Computed values

We ran DFT-PBEsol on an α-PbO2-type TiO2 supercell of 8 formula units with 1 Ti replaced by Ga and another 1 by P (lowest in energy of the arrangements tried, cell shape and volume relaxed) (remark: the same calculation in r2SCAN+rVV10 missed its lab check; these methods wrongly put other TiO2 phases below rutile; the α-PbO2-type cell's phonons weren't tested) and found that its energy relative to rutile is -2.5 meV per formula unit.
We ran r2SCAN+rVV10 on anatase TiO2 with 4 interstitial H and 1 Ti vacancy in 16 formula units (lowest in energy of the arrangements tried, cell shape and volume relaxed) (remark: this method missed its lab check; the rutile cell can't hold a distortion that may lower it; these methods wrongly put other TiO2 phases below rutile) and found that its energy relative to rutile is 2.6 meV per formula unit.
We ran HSE06 on r2SCAN+rVV10 geometries on anatase TiO2 with 2 In for Ti and 1 O vacancy in 16 formula units (lowest arrangement found, stress-free) (remark: the same calculation in r2SCAN+rVV10 missed its lab check; the rutile cell can't hold a distortion that may lower it; these methods wrongly put other TiO2 phases below rutile) and found that its energy relative to rutile is -58.3 meV per formula unit.
When α-PbO2-structured TiO2 with 1 Ti replaced by B and 1 O replaced by F in a cell of 16 formula units (lowest in energy of the arrangements tried, cell shape and volume relaxed) is calculated with DFT-PBEsol (remark: the same calculation in r2SCAN+rVV10 missed its lab check; the rutile cell can't hold a distortion that may lower it; these methods wrongly put other TiO2 phases below rutile; the α-PbO2-type cell's phonons weren't tested), the energy relative to rutile is 2.4 meV per formula unit.